[r2SCAN+rVV10] clean TiN(100) surface, tetrakis(dimethylamido)molybdenum adsorbed on a full inhibitor layer of acetylacetone (enol) (bound by Hacac → C5H7O2* + ½ H2; 3.4 per nm²), supercell area of 1.78 nm² (remark: its electronic state is in doubt): minimum molecule–inhibitor H–H distance = 2.24 Å, Δz of the precursor's Mo from the undisturbed layer's top heavy atom, positive above it = 4.2 Å, net charge of the adsorbed molecule by Bader charge analysis = 0.03 e